According to a mean-field microkinetic model on optB88-vdW//rev-vdW-DF2 (worse than guessing on published processes), thermal ALD of rhodium on Rh(111) with Rh(N,N'-dimethylacetamidinate)(CO)$_{2}$ followed by CH$_{3}$CH(CH$_{3}$)OH (doses: 10 Pa for 2 s then 100 Pa for 10 s, with 5 s purges, Me-amd: N,N'-dimethylacetamidinate) (remark: this model missed its lab check; the model has no sink for the precursor's carbon, so any that stays limits growth; unlimited, CVD-like growth from an endless supply of gas, with solid C favoured) has a net Rh growth per cycle (300 °C) of 3.4 atoms/nm² and a net Rh growth per cycle (400 °C) of 37 atoms/nm².
According to a mean-field microkinetic model on RPBE//rev-vdW-DF2 (worse than guessing on published processes), the [RhCl(CO)$_{2}$]2/SiH$_{3}$N(CH$_{3}$)$_{2}$ thermal ALD process for RhSi on Si-terminated RhSi(011) (MnP type, b < a < c setting) (doses: 10 Pa for 2 s then 100 Pa for 10 s, with 5 s purges) (remark: this model missed its lab check; growth from the precursor alone may be false; the model has no sink for the precursor's carbon, so any that stays limits growth; some by-products' volatility is assumed; saturation is unsure, as dense layers rebuild the surface; self-limited growth; the amount may depend on the film's assumed reach) has a net Rh growth per cycle (300 °C) of 20 atoms/nm², a net Si growth per cycle (300 °C) of 27 atoms/nm², a net Rh growth per cycle (400 °C) of 22 atoms/nm² and a net Si growth per cycle (400 °C) of 29 atoms/nm².